Simulation summary

Ti54N36O10 as a non-crystalline solid, melt-quenched by PBEsol (remark: one sample is partly crystalline; a learned potential made the glass) -> minimum O–O interatomic distance 2.44 angstrom, separation of the closest O–N pair 2.49 angstrom, separation of the closest O–Ti pair 1.86 angstrom, minimum N–N interatomic distance 2.50 angstrom, separation of the closest N–Ti pair 1.83 angstrom, minimum Ti–Ti interatomic distance 2.44 angstrom
VSi2 (P6222), randomly placed interstitial O atoms, 12.2 per 100 lattice sites, begun with parallel moments by PBEsol (remark: the interstitials may not be on their most stable site) -> shortest O–O distance 2.21 angstrom, minimum interatomic distance r_min for O-V pairs 1.89 angstrom, minimum interatomic distance r_min for O-Si pairs 1.67 angstrom, shortest V–V distance 2.65 angstrom, minimum interatomic distance r_min for V-Si pairs 2.33 angstrom, shortest Si–Si distance 2.32 angstrom